First-principles data

Cs2O7U2 (C2/m); r2SCAN shifted to the HSE06 gap+SOC; direct absorption onset at α = 1 μm⁻¹: 3.06 eV; computed onset energy in excess of the band gap Eg: 0.07 eV; direct absorption onset at α = 10 μm⁻¹: 3.91 eV; 589 nm absorption coefficient due to k-conserving transitions: 0.00 per μm; ideal solar cell efficiency η (thickness L = 0.5 μm, direct absorption): 3.3 %
NaNb2O8P (P212121); r2SCAN shifted to the HSE06 gap; direct absorption onset at α = 1 μm⁻¹: 4.19 eV; computed onset energy in excess of the band gap Eg: 0.23 eV; direct absorption onset at α = 10 μm⁻¹: 4.63 eV; 589 nm absorption coefficient due to k-conserving transitions: 0.00 per μm; ideal solar cell efficiency η (thickness L = 0.5 μm, direct absorption): 0.0 %
BrClFLa (R3m); r2SCAN+rVV10 shifted to the HSE06 gap; direct absorption onset at α = 1 μm⁻¹: 5.56 eV; computed onset energy in excess of the band gap Eg: 0.23 eV; direct absorption onset at α = 10 μm⁻¹: 5.71 eV; 589 nm absorption coefficient due to k-conserving transitions: 0.00 per μm; ideal solar cell efficiency η (thickness L = 0.5 μm, direct absorption): 0.0 %
K2NpBr6 (P-31m); r2SCAN+rVV10 shifted to the HSE06 gap; direct absorption onset at α = 1 μm⁻¹: 3.79 eV; computed onset energy in excess of the band gap Eg: 0.71 eV; direct absorption onset at α = 10 μm⁻¹: 3.89 eV; 589 nm absorption coefficient due to k-conserving transitions: 0.00 per μm; ideal solar cell efficiency η (thickness L = 0.5 μm, direct absorption): 0.5 %
In2O6Te (P321); r2SCAN shifted to the HSE06 gap; direct absorption onset at α = 1 μm⁻¹: 3.59 eV; computed onset energy in excess of the band gap Eg: 0.50 eV; direct absorption onset at α = 10 μm⁻¹: 4.78 eV; 589 nm absorption coefficient due to k-conserving transitions: 0.00 per μm; ideal solar cell efficiency η (thickness L = 0.5 μm, direct absorption): 1.2 %
C11H19N3O6 (P-1); r2SCAN+rVV10 shifted to the HSE06 gap; direct absorption onset at α = 1 μm⁻¹: 4.77 eV; computed onset energy in excess of the band gap Eg: 0.09 eV; direct absorption onset at α = 10 μm⁻¹: 5.27 eV; 589 nm absorption coefficient due to k-conserving transitions: 0.00 per μm; ideal solar cell efficiency η (thickness L = 0.5 μm, direct absorption): 0.0 %
Na2O6PV (P21/c); r2SCAN shifted to the HSE06 gap; direct absorption onset at α = 1 μm⁻¹: 5.13 eV; computed onset energy in excess of the band gap Eg: 0.09 eV; direct absorption onset at α = 10 μm⁻¹: 5.42 eV; 589 nm absorption coefficient due to k-conserving transitions: 0.00 per μm; ideal solar cell efficiency η (thickness L = 0.5 μm, direct absorption): 0.0 %
C2CaCuO6 (P-1); r2SCAN shifted to the HSE06 gap; direct absorption onset at α = 1 μm⁻¹: 4.11 eV; computed onset energy in excess of the band gap Eg: 0.29 eV; direct absorption onset at α = 10 μm⁻¹: 4.81 eV; 589 nm absorption coefficient due to k-conserving transitions: 0.00 per μm; ideal solar cell efficiency η (thickness L = 0.5 μm, direct absorption): 0.0 %
CFKMnO3 (P-6c2); r2SCAN+U shifted to the HSE06 gap; direct absorption onset at α = 1 μm⁻¹: 6.23 eV; computed onset energy in excess of the band gap Eg: 0.92 eV; direct absorption onset at α = 10 μm⁻¹: 7.25 eV; 589 nm absorption coefficient due to k-conserving transitions: 0.00 per μm; ideal solar cell efficiency η (thickness L = 0.5 μm, direct absorption): 0.0 %
S (P3221); r2SCAN+rVV10 shifted to the HSE06 gap; direct absorption onset at α = 1 μm⁻¹: 3.12 eV; computed onset energy in excess of the band gap Eg: 0.18 eV; direct absorption onset at α = 10 μm⁻¹: 3.44 eV; 589 nm absorption coefficient due to k-conserving transitions: 0.00 per μm; ideal solar cell efficiency η (thickness L = 0.5 μm, direct absorption): 3.0 %
C12H12BF2N3O (P-1); r2SCAN+rVV10 shifted to the HSE06 gap; direct absorption onset at α = 1 μm⁻¹: 3.39 eV; computed onset energy in excess of the band gap Eg: 0.02 eV; direct absorption onset at α = 10 μm⁻¹: 3.39 eV; 589 nm absorption coefficient due to k-conserving transitions: 0.00 per μm; ideal solar cell efficiency η (thickness L = 0.5 μm, direct absorption): 1.8 %
O25P6Si5 (R-3); r2SCAN shifted to the HSE06 gap; direct absorption onset at α = 1 μm⁻¹: 9.07 eV; computed onset energy in excess of the band gap Eg: 1.22 eV; direct absorption onset at α = 10 μm⁻¹: 9.88 eV; 589 nm absorption coefficient due to k-conserving transitions: 0.00 per μm; ideal solar cell efficiency η (thickness L = 0.5 μm, direct absorption): 0.0 %